| compound | symmetry | functional | Cu–Au nearest-neighbor distance [angstrom] | Au–In nearest-neighbor distance [angstrom] |
|---|---|---|---|---|
| Cu4Au5In | P4/mmm, no. 123 | DFT (r2SCAN) | 2.67 | 2.94 |